{"formula": "OZn", "case": "pair made of substitutional Mg on the Zn site and substitutional Sn on the Zn site, charge +1, spin 1/2, about Cs symmetry, nucleus: Mg with 4 O at 1.94 to 2.02 Å, part of the defect, 3.3 Å from the atom with the most spin", "xc": "HSE06", "remark": "probably depends on the cell's size; the isotropic part lacks core polarization", "isotropic HFCC of magnesium-25 [MHz]": -2.92, "anisotropic ²⁵Mg hyperfine coupling constant b (A∥ = a + 2b) [MHz]": -0.09}